| Crystal | Space group | System | Theory | Remark | Result |
|---|---|---|---|---|---|
| homogeneous gas reaction in which Pt(CH3)2(CO)2 and BH3 swap ligands to yield PtH(CH3)(CO)2 and BH2CH3 | - | - | ωB97X-D3(BJ) | - | entropy of activation at 298 K with respect to the free reactants (singlet channel, 1 bar standard state) -158.1 J/(mol K); change in zero-point energy on going from the free reactants to the singlet transition state 11.5 kJ mol⁻¹ |
| a-InGaZnO4 surface, OH coverage 6.9 nm⁻² | - | reaction O-H* + AlMe3 → O-AlMe2* + CH4 (first ligand exchange), 1.16 nm² surface cell | r2SCAN+rVV10 | not checked against measurements; one patch of a glass that a learned potential made | adsorption energy before reaction (negative if bound) -1.86 eV; reaction energy from separated reactants to separated products -3.04 eV; energy of reaction from isolated reactants to isolated products, at the best site identified -3.15 eV; energy of reaction from isolated reactants to adsorbed products, before any product desorbs -3.33 eV; product desorption energy 0.29 eV |
| the gas-phase dissociative electron attachment e⁻ + SbFCl2 → SbFCl + Cl⁻ | - | - | CCSD(T)//ωB97X-D3(BJ) | not checked against measurements | 0 K thermochemical limit for the reaction -0.04 eV |
| rutile TiO2 supercell (8 formula units) with 4 Sn substituting for Ti | - | SQS, no configurational averaging, zero stress, space group: Cm, axes: ideal rutile cell, a ≤ b | PBEsol on r2SCAN+rVV10 geometries | this method missed its lab check | clamped-ion permittivity ε_∞,a 5.50; electronic dielectric constant ε_∞ along b 5.50; high-frequency relative permittivity parallel to the c axis 6.42 |
| cubic N1 Ti1 | Fm-3m | Ar interstitial defect, lowest-energy site, relative to Ar gas | r2SCAN+rVV10 on rescaled r2SCAN geometries | not checked against measurements; the small cell strains the interstitial, raising its energy | energy of solution ΔE_sol (ZPE not included) 14.76 eV; zero-point-corrected dissolution energy (zero-point term from r²SCAN) 14.82 eV |
| cyclo[CH2CH2CH2CHCH](ads) → cyclo[CH2CH2CHCHCH](ads) + H(ads) over Si-terminated NbSi2 (10-12) | - | - | rev-vdW-DF2 | not checked against measurements | energy change of the surface reaction, each species adsorbed on its own -0.10 eV |
| MgCl2 surface with (10-14) orientation | - | reaction Mg* + 2 Cl* + H2(g) → Mg vacancy + MgHCl(g) + HCl(g) at a top Mg atom (originally bonded to 5 Cl), 1.56 nm² surface cell | rev-vdW-DF2//r2SCAN+rVV10 | r2SCAN+rVV10 missed its lab check on which materials etch | overall reaction energy, normalised to the number of atoms removed 4.81 eV |
| TaN(001)/a-Al2O3/TaN(001) stack with 4.8 extra O atoms per nm² | - | Al atom (bonded to 5 O at 1.80 to 2.06 Å and 1 N at 1.99 Å; 2.1 Å into the amorphous Al2O3 from the electrode's outer plane) in a stack | r2SCAN ΔSCF | atoms' shifts narrowly missed their lab check; one small model of the interface; the stack has a lower, rebuilt form; the shift's zero is unsure by a few tenths of an eV; the frozen core made Al's shifts 12% off in test molecules | Al 2p XPS chemical shift referenced to the average binding energy of amorphous Al2O3 sites 3 to 5.5 Å from the metal -0.35 eV |